Compound, Symmetry, Functional, Formation enthalpy [eV per atom]
Li₂InAl, R3̄m, r²SCAN, -0.27